Compound, Space group, Case, Theory, Remark, Result
tetragonal BiSbOS₂, P4/nmm, -, LDA, -, V/N 20.2 Å3/atom
RuNiCuAl2, I4mm, -, OFR2, doubtful: it includes the strain energy of another functional's geometry, heat of formation -0.48 eV per atom
trigonal beryllium telluride, P3̄m1, -, rev-vdW-DF2, -, V/N 23.4 Å3/atom
rhombohedral H₆O₂ICl, R3m, -, RPA@r2SCAN, -, alloy formation enthalpy from the R3m parent compounds H₃OI and H₃OCl 14.37 meV per atom
CaCdAsH, P63mc, -, LDA, doubtful, one-third of the trace of the high-frequency dielectric tensor 9.834; static refractive index n(0) averaged over directions 3.136
trigonal BaSrAl₄O₈, P3̄1m, -, PBEsol, -, heat of formation -3.09 eV per atom
monoclinic BaSb, C2/m, -, SG4, -, heat of formation -0.94 eV per atom
orthorhombic nickel titanium, Pmma, constrained to the TiPd lattice, EAM (force field), -, lowest zone-centre optic mode frequency (negative when imaginary) 76.33 1/cm